Calculated properties

## amorphous mixed oxide of indium, gallium and zinc in the atomic proportions 1:4:1, Zn atom (bonded to 4 O; 3.20 Å from the defect) at an O vacancy holding two H (charge 0; as two H on metals; the missing O was bonded to 3 Ga; nearest metals Ga at 2.1 Å, Ga at 2.3 Å, Ga at 2.9 Å, Zn at 3.0 Å and Ga at 3.2 Å)
HSE06 on r2SCAN geometries results
remark: such values missed their lab check; a learned potential made the glass; includes a lasting rearrangement of the glass
⁶⁷Zn quadrupole coupling constant (C_Q): -19.9 MHz

## 4H-SiC in P6_3mc, pair made of a Be-for-Si substitution and a P-for-Si substitution (Be_Si–P_Si), 4H polytype, charge 0, C1 symmetry, local vibrational mode: the highest of 3, mostly of atoms other than the defect's P and Be, in a phonon gap
r2SCAN results
greater of the fractional contributions to the mode kinetic energy from the 2 C neighbours 1.83 Å away from the P of the defect: 0.32
lower of the kinetic energy distribution (KED) fractions for the 2 carbon atoms 1.83 Å from the defect's phosphorus: 0.25
mode KE fraction on one C (1.84 Å from defect P): 0.19

## OH-covered monoclinic HfO2(-111) (2.3 terminal OH nm⁻², 2.3 bridging OH nm⁻²), band of the Hf-O stretch of O bonded to Hf and Si (the higher in wavenumber of 2 such; one mode per cell) at the reacting site after the step O-H* + SiH3(NSi2H6) → O-SiH3* + disilazane, A_cell = 1.3 nm²
rev-vdW-DF2 results
remark: such values missed their lab check in r2SCAN+rVV10; the product may have lower forms
harmonic frequency: 593 1/cm

## diamond cubic Si in Fd-3m, S on Si's site next to interstitial H, charge 0, spin 1/2, about C3v symmetry, nucleus: Si with 1 H at 1.52 Å and 3 Si at 2.33 Å, 4.53 Å from the atom with the most spin
DD-PBE0 on HSE06 geometries results
remark: the cell is far too small for this state; the isotropic part lacks core polarization
isotropic HFCC of ²⁹Si: -31.5 MHz
²⁹Si anisotropic hyperfine parameter b (with A∥ = a + 2b): -0.22 MHz

## the reaction hfac* + NH3* → Hhfac* + NH2* on Ir(100), Hhfac: hexafluoroacetylacetone (enol), hfac: hexafluoroacetylacetonate
harmonic transition-state theory on r2SCAN+rVV10//rev-vdW-DF2 results
remark: the same calculation in rev-vdW-DF2 missed its lab check on barriers; a lower minimum lies just before the saddle
common logarithm of the rate constant of the forward reaction in s⁻¹ per site, at 200 °C and unit coverages: 2.5
common logarithm of the rate constant of the forward reaction in s⁻¹ per site, at 300 °C and unit coverages: 4.1
common logarithm of the rate constant of the forward reaction in s⁻¹ per site, at 400 °C and unit coverages: 5.3

## hydroxylated (0001) surface of α-Al2O3 with a bridging OH density of 15.3 nm⁻², reaction O-H* + Ga2Cl6 → O-Ga2Cl5* + HCl (first ligand exchange), lateral cell area of 1.37 nm²
rev-vdW-DF2//r2SCAN+rVV10 results
remark: not checked against measurements; a bond of the adsorbed molecule has already changed
adsorption energy prior to reaction, negative for binding: -2.17 eV

## α-cristobalite SiO2(101) surface with 4.9 single silanol groups per nm², C atom (in a molecule with no bond to the surface; bonded to 3 H and N; one of 10 alike) of intact adsorbed Ta(NMe2)5, 0.61 nm⁻² coverage
HSE06 ΔSCF on r2SCAN+rVV10 geometries results
remark: its lab check passed, but had no case like this; at best metastable, as a reacted form is lower
C 1s core ionization energy (relative to the vacuum level of the surface with no adsorbate, calibrated using one experimental peak): 290.54 eV

## CH3NCH2 adsorbed on the Al/Ru-terminated RuAl(110) surface
detailed balance with unit sticking on optB88-vdW//rev-vdW-DF2 results
remark: the same calculation in rev-vdW-DF2 missed its lab check on binding energies
log10 k_des (s⁻¹) at 200 °C: -1.0
log10 k_des (s⁻¹) at 300 °C: 2.3
log10 k_des (s⁻¹) at 400 °C: 4.6

## zinc-blende BN, Si-for-B substitution (Si_B), N↑ − N↓ equivalent to 0 μB at q = +1 and 1 μB at q = 0
DD-r2SCAN results
remark: one charge is never the lowest (negative U); from an extrapolated curve; such barriers missed their lab check, and real ones can be far lower
classical barrier to electron trapping by the defect in charge state +1, from configuration-coordinate curves: 0.04 eV
Marcus barrier for electron capture in charge state +1: 0.07 eV

## bare (100) face of TiN, surface Ti atom (bonded to 5 N, and to F of the adsorbate; 0.2 Å above the adsorbate-free surface's top heavy atom) beside the adsorbed product of the step WF6 → WF5* + F*, 0.86 nm⁻² coverage
r2SCAN+rVV10 results
remark: the program warned about the relaxation's electronic state; the product may have lower forms
d_min(Ti–N): 2.10 Å
distance from Ti to its farthest bonded N neighbor: 2.30 Å
Ti(surface)-F(adsorbate) bond distance: 1.79 Å

## clean (110) surface of tungsten, C atom (in C6H14N; bonded to 3 H and C; one of 4 alike) of the adsorbed product of the step SiH3(NiPr2) → SiH3* + NiPr2*, 0.88 nm⁻² coverage
RPBE ΔSCF on r2SCAN+rVV10 geometries results
remark: its lab check passed, but had no case like this; the product may have lower forms
binding energy of the C 1s photoemission line (zero at the Fermi level, calibrated using one measured line): 284.55 eV

## gaseous HfEt(NMe2)2, name: bis(dimethylamido)(ethyl)hafnium
G0W0@ωB97X-D3(BJ)//ωB97X-D3(BJ) results
remark: not checked against measurements
binding energy of occupied level 19, counted from the highest, with levels of like energy grouped: 19.8 eV
binding energy of occupied level 20, counted from the highest, with levels of like energy grouped: 22.8 eV
binding energy of occupied level 21, counted from the highest, with levels of like energy grouped: 23.3 eV
binding energy of occupied level 22, counted from the highest, with levels of like energy grouped: 27.0 eV
binding energy of occupied level 23, counted from the highest, with levels of like energy grouped: 39.1 eV
binding energy of occupied level 24, counted from the highest, with levels of like energy grouped: 39.4 eV

## CHCHCH(ads) on Rh(100)
rev-vdW-DF2 results
minimum adsorbate–surface C–Rh distance: 2.02 Å
adsorbate C–H bond length: 1.10 Å
r(C–C) within the adsorbate: 1.43 Å

## bixbyite In2O3 in Ia-3, pair made of a Zr-for-In substitution and a F interstitial (Zr_In–F_i), charge +1, spin 1/2, on the In site with 6 O at a mean 2.19 Å, about C1 symmetry, nucleus: In with 6 O at 2.11 to 2.22 Å, 4.67 Å from the atom with the most spin
r2SCAN on HSE06 geometries results
remark: a lower, rearranged state exists; the isotropic part lacks core polarization
Fermi contact hyperfine parameter a of ¹¹⁵In: -24.2 MHz
axial component of the ¹¹⁵In hyperfine tensor, (A∥ − a_iso)/2: 1.25 MHz

## reaction of SiHF2-SiH3 with H2O2/NH3 in water (Si-Si bond oxidation, silicon cluster model), microsolvated with 3 more H2O, 1 mol/L etchant, pre-formed etchant complex, alternative route, oxidation in several steps
r2SCAN-D4/SMD//B3LYP-D4 results
remark: this method missed its lab check
ΔG‡ at 25 °C (maximum rise in G from the reactants or any prior minimum): 26.8 kJ mol⁻¹

## Si-O scission by HO2⁻(aq) (no O-O scission in the anion, SiO2 modeled as the cluster Si(OSiH3)3-OSiH3), plus 3 explicit H2O, etchant conc. 1 M, proceeding associatively
LC-ωPBE-D3(BJ)/SMD//B3LYP-D4 results
remark: this method missed its lab check
G(reactant complex) − G(separated reactants) at 25 °C: 29.0 kJ mol⁻¹
ΔG‡(TS1) vs. separated reactants (Si–O formation, 25 °C): 46.8 kJ mol⁻¹
ΔGIM relative to the sum of the isolated reactants (adduct intermediate, T = 25 °C): 10.1 kJ mol⁻¹
Gibbs free energy of TS2 (Si–O bond cleavage with H transfer) relative to the separated reactants at 25 °C: 62.3 kJ mol⁻¹
free energy of the product complex with respect to the isolated reactants at 25 °C: 28.0 kJ mol⁻¹

## thermal ALD of Mo5Si3 on Si-terminated Mo5Si3(110) from Mo(C6H6)2, then SiHCl3, then H2, doses: 10 Pa for 2 s then 100 Pa for 10 s then 100 Pa for 10 s, with 5 s purges
a mean-field microkinetic model on optB88-vdW//rev-vdW-DF2 (worse than guessing on published processes) results
remark: this model missed its lab check; the model has no sink for the precursor's carbon, so any that stays limits growth; some by-products' volatility is assumed; self-limited growth, off the film's composition, with solid C favoured
net areal density of Mo atoms added per cycle at 400 °C: 0.41 atoms/nm²
net areal density of Si atoms added per cycle at 400 °C: 0.14 atoms/nm²

## ordered Hf0.5Zr0.5O2 in P2_1, Ta-for-Zr substitution (Ta_Zr), alloy with an ordered atomic arrangement
r2SCAN results
remark: the spin is unsure
number of unpaired electrons in the -3 charge state: 0.0

## magnesium at a Σ = 27 (115)[1-10] symmetrical tilt boundary in an fcc copper bicrystal, 1 solute atom per 1.00 nm²
RPBE results
remark: only its sign in r2SCAN was checked against measurements
solute-induced change in the work of separation per solute atom in the Rice-Wang model, lowest-energy site on either fracture surface (negative = embrittling): -0.10 eV

## in-plane F diffusion along the coincidence interface between Cu(111) and Si-terminated 3C-SiC(111), surface cell ratio 13:9, misorientation 13.9°, ε1 = -1.4% and ε2 = -1.4% in SiC
RPBE results
remark: the same calculation in r2SCAN missed its lab check; an idealized interface
segregation energy from the Cu lattice interior, most stable bulk site as reference (negative = stable segregation): -2.25 eV

## MgO, Hg-for-Mg substitution (Hg_Mg), N↑ − N↓ equivalent to 2 μB at q = +2 and 1 μB at q = +1
HISS results
generalised configuration coordinate offset ΔQ between the +2 and +1 charge states: 1.32 amu^½ Å
largest single-atom relaxation between charge states +2 and +1: 0.16 Å

## an O vacancy with 2 Y in place of 2 Hf beside it near the interface of monoclinic HfO2(001) on amorphous SiO2, 0.2 Å into the monoclinic HfO2 from interface 1
r2SCAN results
remark: one site in one model; the defect moves or rebonds away from this site; not checked against measurements
passivation reaction energy (negative if exothermic) exchanging atoms with hcp Y and hcp Hf (Fermi level at mid-gap of monoclinic HfO2): -0.32 eV

## TS2 for Si–Ge bond cleavage in Si(GeH3)(OH)2-GeH3 (SiGe cluster model) by aqueous HF2⁻, 1 further explicit water, etchant at 1 mol/L, associative path; at this point: Si-Ge breaks
B3LYP-D4/C-PCM results
length of the Si–Ge bond to the leaving group: 3.060 Å
magnitude of the imaginary vibrational frequency: 85 1/cm

## amorphous In-Ga mixed oxide with a molar In-to-Ga ratio of 1:2, O atom (neighbours Ga at 1.85 Å (which has 4 O), Ga at 1.89 Å (4 O), Ga at 2.05 Å (5 O); 2.8 Å from the defect) at an O vacancy (charge +2; the missing O was bonded to 1 In and 2 Ga; nearest metals In at 2.1 Å, Ga at 2.2 Å, Ga at 2.4 Å, Ga at 3.0 Å and Ga at 3.7 Å)
HSE06 on r2SCAN geometries results
remark: such values missed their lab check; a learned potential made the glass; includes a lasting rearrangement of the glass
¹⁷O quadrupole coupling constant (C_Q): -6.60 MHz
EFG asymmetry parameter η: 0.81

## amorphous Ga2O3, Ga atom (bonded to 4 O at 1.79 to 1.87 Å), defect-free, quenched sample 8
r2SCAN with semicore states results
remark: such values missed their lab check; a learned potential made the glass
quadrupole interaction constant C_Q of the ⁷¹Ga nucleus: 27.3 MHz

## aqueous cleavage of the Si-O bond of Si(OH)2-O in the ring Si(OH)2O(SiH2O)3 (a cluster model of SiO2) by HO2⁻ (keeping its O-O bond), plus 3 explicit H2O, etchant conc. 1 M, proceeding associatively
r2SCAN-D4/SMD//B3LYP-D4 results
remark: this method missed its lab check
ΔG‡ at 25 °C (maximum rise in G from the reactants or any prior minimum): 58.9 kJ mol⁻¹
log10 of the reaction rate per bond in 1/s from the Eyring equation at 25 °C with 1 M etchant: 2.5

## polar Pca2₁ ZrO2 with cation-site fractions of 6.25% Al and 6.25% Ta, (001) layer under equibiaxial strain of 0%, one Zr28Al2Ta2O64 special quasi-random cell, domain-wall-free switching through Pbcm with oxygen displaced across the cation layers
r2SCAN+rVV10 results
remark: this method missed its lab check; real films switch at far lower fields
intrinsic coercive field from the maximum slope of the switching path, forward: 14.7 MV/cm
intrinsic Ec from the steepest slope of the path (backward): 15.6 MV/cm

## reaction Mo(C6H6)2* → Mo(cyclo[CCHCHCHCHCH])(C6H6)* + H* on Mo(321) precovered with 10.8 H per nm², lateral cell area: 1.67 nm²
RPBE//rev-vdW-DF2 results
ETS relative to the gas-phase reactant: 0.61 eV

## reaction Ru(C6H6)(chd)(g) + 8 O3(g) → Ru(s) + 12 CO2(g) + 7 H2(g), chd: 1,3-cyclohexadiene
ωB97M(2) with measured sublimation enthalpies results
remark: the same calculation in ωB97M-V missed its lab check
ΔH_rxn(298 K): -65.11 eV

## neutral-water cleavage of the Si-Si bond in SiH3-SiH3, a cluster model for silicon, in the aqueous phase, microsolvated with 1 extra H2O, in neat H2O, adduct-free direct route
DLPNO-CCSD(T)/CBS//B3LYP-D4 plus ωB97M-V/SMD solvation results
remark: this method missed its lab check; the change with temperature is unreliable
common logarithm of the transition-state theory (TST) rate per bond per second in pure water at 80 °C: -12.9
common logarithm of the transition-state theory (TST) rate per bond per second in pure water at 160 °C: -9.2

## reactant complex of the gas-phase oxidative addition Rh(C2H4)(acac) + HBr → RhH(C2H4)(acac)Br, singlet; acac: acetylacetonate
ωB97X-D3(BJ) results
length of the Br–H bond that is cleaved in the reaction: 1.43 Å
Mayer bond index of the Br-H bond that the reaction cleaves: 0.94
Rh–Br distance (bond formed in the reaction): 2.48 Å
Mayer bond index of the Rh-Br bond that the reaction creates: 0.45
Rh–H distance (bond formed in the reaction): 2.90 Å
Mayer bond index of the Rh-H bond that the reaction creates: 0.00

## Mn_Ni substitutional defect at the NiAl(110)/Ru(0001) coincidence-lattice interface, 1 solute per 0.93 nm², 8:15 surface unit cell match, twist angle 30°, Ru strain -0.2% and -2.2%
r2SCAN results
remark: this method missed its lab check; an idealized interface, with no sites tried inside the Ru; the conductor would break within itself first
Rice-Wang change in work of separation per solute atom, solute on the Ru fracture surface (negative if embrittling): 0.69 eV
solute-induced change in work of separation, with the solute on the Ru side after fracture: 0.12 J m⁻²